Calculated properties

The reaction Zn-O-H* + SiH(NMe2)3 → Zn-O-SiH(NMe2)2* + HNMe2 (next cycle's ligand exchange; following O-H* + ZnMe2 → O-ZnMe* + CH4 and then O-ZnMe* + H2O → O-Zn(OH)* + CH4; the grafted Zn is bonded to one O and one OH of the surface) on hydroxylated α-cristobalite SiO2(101) (single silanols, 4.9 OH/nm²) (1.63 nm² cell) was studied in r2SCAN+rVV10 (remark: the reference surface relaxed to a lower form), where its zero-point energy of the transition state relative to that of the isolated reactants equals 0.07 eV and its zero-point contribution to the reaction energy, with reactants and products each at infinite separation equals -0.03 eV. Within r2SCAN+rVV10, the reaction O-H* + AlMe2(OiPr) → O-AlMe(OiPr)* + CH4 (first ligand exchange) on monoclinic HfO2(-111), hydroxylated with 2.3 nm⁻² terminal OH, 2.3 nm⁻² bridging OH and 2.3 nm⁻² H2O (1.31 nm² cell) is found to have a ΔZPE of the transition state relative to the separated reactants of -0.03 eV and a ΔE_ZPE of the overall reaction, from separated reactants to separated products of 0.02 eV.